DFT results

At the DFT (r2SCAN) level, Y2Ni3ZnSn4 (space group P-4m2, tetragonal) shows an average partial charge on yttrium by Bader partitioning of 1.70 e, an average partial charge on nickel by Bader partitioning of -0.70 e, an average partial charge on zinc by Bader partitioning of -0.08 e and an average partial charge on tin by Bader partitioning of -0.30 e.
According to DFT (r2SCAN), Chevrel phase CdMo6S8 has an average partial charge on cadmium by Bader partitioning of 1.00 e, an average partial charge on molybdenum by Bader partitioning of 1.03 e and an average partial charge on sulfur by Bader partitioning of -0.90 e.
According to DFT (r2SCAN), CaCuP (space group I41md, tetragonal) has an average partial charge on calcium by Bader partitioning of 1.43 e, an average partial charge on copper by Bader partitioning of -0.12 e and an average partial charge on phosphorus by Bader partitioning of -1.31 e.
According to DFT (r2SCAN), Sr2Pd2Ga3 (space group C2/m, monoclinic) has an average partial charge on strontium by Bader partitioning of 1.32 e, an average partial charge on palladium by Bader partitioning of -1.04 e and an average partial charge on gallium by Bader partitioning of -0.19 e.
At the DFT (r2SCAN) level, Zn7In (space group Fm-3m, cubic) shows an average partial charge on zinc by Bader partitioning of -0.01 e and an average partial charge on indium by Bader partitioning of 0.08 e.
According to r2SCAN+rVV10, SbCl3F6 (space group Cmce, orthorhombic) has an average partial charge on antimony by Bader partitioning of 3.40 e, an average partial charge on chlorine by Bader partitioning of 0.29 e and an average partial charge on fluorine by Bader partitioning of -0.71 e.
According to DFT (r2SCAN), Au2InSn2 (space group P21/m, monoclinic) has an average partial charge on gold by Bader partitioning of -0.87 e, an average partial charge on indium by Bader partitioning of 0.71 e and an average partial charge on tin by Bader partitioning of 0.51 e.
At the DFT (r2SCAN) level, GdGaGe2O7 (space group P21/c, monoclinic) shows an average partial charge on gadolinium by Bader partitioning of 2.27 e, an average partial charge on gallium by Bader partitioning of 2.03 e, an average partial charge on germanium by Bader partitioning of 2.48 e and an average partial charge on oxygen by Bader partitioning of -1.32 e.
According to r2SCAN+rVV10, C8H16CuIN2 (space group C2221, orthorhombic) has an average partial charge on nitrogen by Bader partitioning of -1.10 e, an average partial charge on hydrogen by Bader partitioning of 0.06 e, an average partial charge on copper by Bader partitioning of 0.46 e, an average partial charge on carbon by Bader partitioning of 0.16 e and an average partial charge on iodine by Bader partitioning of -0.53 e.
According to DFT (r2SCAN), Mg14CrAl (space group P-6m2, hexagonal) has an average partial charge on magnesium by Bader partitioning of 0.62 e, an average partial charge on chromium by Bader partitioning of -3.86 e and an average partial charge on aluminum by Bader partitioning of -3.24 e.
At the r2SCAN+rVV10 level, KGdThTe6 (space group Amm2, orthorhombic) shows an average partial charge on potassium by Bader partitioning of 0.81 e, an average partial charge on gadolinium by Bader partitioning of 1.72 e, an average partial charge on thorium by Bader partitioning of 2.00 e and an average partial charge on tellurium by Bader partitioning of -0.76 e.
According to DFT (r2SCAN), W2Mn3Si (space group P63/mmc, hexagonal) has an average partial charge on tungsten by Bader partitioning of 0.26 e, an average partial charge on manganese by Bader partitioning of 0.00 e and an average partial charge on silicon by Bader partitioning of -0.53 e.
According to DFT (r2SCAN), MgAg2Al (space group P4/mmm, tetragonal) has an average partial charge on magnesium by Bader partitioning of 1.57 e, an average partial charge on silver by Bader partitioning of -1.35 e and an average partial charge on aluminum by Bader partitioning of 1.13 e.
According to DFT (r2SCAN), RbTlGe2F6 (space group C2/c) has an average partial charge on rubidium by Bader partitioning of 0.92 e, an average partial charge on thallium by Bader partitioning of 0.85 e, an average partial charge on germanium by Bader partitioning of 1.46 e and an average partial charge on fluorine by Bader partitioning of -0.78 e.
According to DFT (r2SCAN), Rb2CmNb2O7 (space group Cmcm, orthorhombic) has an average partial charge on rubidium by Bader partitioning of 0.85 e, an average QTAIM charge on Cm of 2.14 e, an average partial charge on niobium by Bader partitioning of 2.66 e and an average partial charge on oxygen by Bader partitioning of -1.31 e.
At the DFT (r2SCAN) level, Mg2SnF6 (space group P-31m, trigonal) shows an average partial charge on magnesium by Bader partitioning of 1.79 e, an average partial charge on tin by Bader partitioning of 1.71 e and an average partial charge on fluorine by Bader partitioning of -0.88 e.